r²SCAN predicts that a (010)-oriented surface of VGaO3 (#63) (18.1 Å thick layer) (remark: not the ground state) has a net magnetization of 0.40 μB/atom.